First-principles data

compound & functional & remark & result \\
\hline
AlP/GaAs on GaAs(001) & HSE06+SOC & - & conduction-band offset (second layer minus the first layer) 0.337 eV; valence-band offset (first layer minus the second layer) -0.919 eV; calculated energy gap of the first layer 1.886 eV; calculated energy gap of the second layer 1.304 eV \\
film of P42/mnm TaO2(100) on P4/nmm ThOTe(001) & r²SCAN+rVV10 & this method failed a lab check: work of separation & work of separation W_sep 0.23 J/m^2 \\